Simulation summary

the aqueous oxidation of the In-Sb bond of InCl2(H2O)-SbH2 (a cluster model of InSb) by Br2, 3 further explicit waters, etchant at 1 mol/L, multistep oxidation
functional: ωB97M-V/SMD//B3LYP-D4
remark: this method missed its lab check; the vibrations don't confirm a saddle; includes the metal's uptake of water; the metal may hold too few waters
ΔG‡(TS2) with respect to the separated reactants for In–Sb bond scission at 25 °C: -164.2 kJ mol⁻¹

amorphous In-Ga oxide (In:Ga = 1:1), O atom (neighbours Ga at 1.82 Å (which has 4 O), Ga at 1.89 Å (4 O), In at 2.18 Å (6 O); 3.84 Å from the defect) at an O vacancy holding one H (charge +1; as H on metal; the missing O was bonded to 1 In and 2 Ga; nearest metals Ga at 1.6 Å, In at 2.2 Å, Ga at 2.8 Å, In at 3.4 Å and Ga at 3.6 Å)
functional: HSE06 ΔSCF on r2SCAN geometries
remark: not checked against measurements; a learned potential made the glass; includes a lasting rearrangement of the glass; without the cell's charged background, about 0.2 eV higher per unit of positive charge
XPS chemical shift ΔEb of the O 1s level relative to its mean in the defect-free film: -0.16 eV

AlN (wurtzite), Zn content 16.7% and Ti content 16.7% of cation sites, (0001) film, biaxial strain ε = +2%, one Al32Zn8Ti8N48 quasirandom cell, lowest-lying unconstrained +P to −P path found, 48 f.u.
functional: DFT-LDA
remark: not checked against measurements
transition-state energy for polarization switching, relative to the initial polar state: 70.3 meV per formula unit

alpha-Al2O3 (R-3c), Ge on Al's site next to Mg on Al's site, charge +1, spin 1/2, about C1 symmetry, nucleus: Al with 6 O at 1.79 to 2.22 Å, 2.22 Å from the atom with the most spin
functional: PBEsol on HSE06 geometries
remark: HSE06, which gave the structure, may spread the hole too far; the isotropic part lacks core polarization
isotropic hyperfine parameter a for ²⁷Al: -9.28 MHz
b(²⁷Al) = (A∥ − A_iso)/2: 0.87 MHz

substitutional Cl at the O site in a-InGaZnO with In:Ga:Zn = 1:2:1
functional: DD-PBE0
remark: a learned potential made the glass; not checked against measurements; a lower hop is often missed; one hop doesn't show how mobile it is
std. dev. over sites of the minimum single-hop Cl migration energy, charge state +1: 0.29 eV

isolated In adatom at the A-type step (square microfacet) of Ru(0001)
functional: transition-state theory on r2SCAN+rVV10 with PBEsol's prefactor
remark: this method missed its lab check on barriers; the slab's magnetism may be an artefact; only a scale, as the barrier is under 3 kT
downhill hop rate across the step edge, per path, 400 °C: 5.5e+10 s⁻¹

MoCp(CO)2(NO) adsorbed on Mo(110) precovered with 6.8 O per nm², 1.75 nm² cell
functional: RPBE//rev-vdW-DF2
remark: the same calculation in rev-vdW-DF2 missed its lab check on clean surfaces; an adsorbed state may be short-lived; it may split as it lands
adsorption energy difference from the bare surface (positive if weaker): 0.86 eV

Si-O bond of Si(OH)2-O in the Si(OH)2O(SiH2O)3 ring broken by aqueous H3PO4 plus H3O⁺, as a cluster model of SiO2, associative mechanism, 3 additional explicit waters, preformed etchant complex at 1 mol/L
functional: ωB97M-V/SMD//B3LYP-D4
remark: this method missed its lab check
activation free energy at 25 °C (largest rise from the reactants or any earlier minimum): 70.0 kJ mol⁻¹
per-bond log10 TST rate (rate in s⁻¹) for 1 M preassociated etchant at T = 25 °C: 0.5

NH3(ad) → NH2(ad) + H(ad) on Al/Co-terminated CoAl(110) precovered with AlCl at 6.6 × 10¹⁴ cm⁻², 0.91 nm² surface supercell
functional: rev-vdW-DF2
remark: this method missed its lab check on clean surfaces' barriers; any barrier to entering the layer is left out
apparent activation barrier, referenced to the gas-phase reactant: 0.19 eV

C (Fd-3m), Cd on C's site, charge -1, spin 1/2, about C3v symmetry, nucleus: Cd with 12 C at 1.90 to 2.60 Å, part of the defect, 1.94 Å from the atom with the most spin
functional: DD-PBE0 on HSE06 geometries
N↑ − N↓ in the atom's Voronoi cell: 0.120 electrons

MoO2Cl2 adsorbed on bare Ge(111), with adatoms and rest atoms (2×2), coverage 0.60 per nm², intact
functional: rev-vdW-DF2//r2SCAN+rVV10
remark: the same calculation in r2SCAN+rVV10 missed its lab check; partly dissociated, with a bond stretched by over 18%; a bond of the surface opens
adsorption energy, defined as E(adsorbate/surface) − E(surface) − E(free adsorbate): -0.99 eV

ZnO(10-10) (wurtzite), fluorinated, 11.9 F per square nanometre, Cl atom (in Cl3Zr; bonded to Zr, and to Zn of the surface) of reacted ZrCl4 (split into Cl3F2Zr (with F2 from the slab, on O and Zn) and Cl (on Zn)), 0.75 nm⁻² coverage
functional: PBEsol ΔSCF on r2SCAN+rVV10 geometries
remark: its lab check passed, but had no case like this; the surface is metastable, as it has a lower form; other products may be lower
Cl 2p3/2 BE (vs. E_vac of the adsorbate-free surface, one-point calibration to experiment): 205.85 eV

cubic yttrium oxide (Ia-3, No. 206), vacancy–Ge defect pair (VY–GeY), charge -1, spin 1/2, on the Y site with 6 O at a mean 2.28 Å and the Y site with 6 O at a mean 2.28 Å, about C1 symmetry, nucleus: O with 1 Ge at 1.81 Å and 3 Y at 2.49 to 2.67 Å, 2.68 Å from the atom with the most spin
functional: HSE06 hybrid DFT
remark: this charge is never the stable one
p-projected spin magnetization within the atom's PAW sphere: 0.052 electrons

Hf0.5Zr0.5O2:(Sr,Ta) in the polar Pca2₁ phase, on 3.12% and 6.25% of cation sites respectively, relaxed lattice parameters and positions (zero stress), one Zr15Hf14Ta2SrO64 SQS, no configurational averaging
functional: DFT-LDA
remark: not checked against measurements
bulk modulus (Voigt–Reuss–Hill average): 224 GPa
GH: 111 GPa

h-boron nitride (P63/mmc, No. 194), C–C defect pair (CB–CB), at the measured lattice, charge +1, spin 1/2, about C2v symmetry, nucleus: N with 1 C at 1.39 Å and 2 B at 1.46 to 1.47 Å, 1.39 Å from the atom with the most spin, mean of 2 alike
functional: HSE06 hybrid DFT
nitrogen-14 hyperfine interaction tensor eigenvalue closest to zero: -4.19 MHz
¹⁴N principal hyperfine coupling constant (middle by magnitude): -4.48 MHz
largest-magnitude principal value of the ¹⁴N hyperfine tensor: 5.74 MHz
core-polarization contribution to the ¹⁴N isotropic hyperfine coupling constant: -2.80 MHz

V_O+H near the interface of the HfO2/SiO2/Si(001) stack (model 2), 0.8 Å inside the amorphous SiO2 layer from interface 1, the top (001) Si face
functional: r2SCAN meta-GGA
remark: one site in one model; the passivant doesn't stay bonded at the defect; includes a wider rearrangement of the stack; not checked against measurements
binding energy with respect to atomic H (positive = exothermic binding), q = 0 → 0: 1.07 eV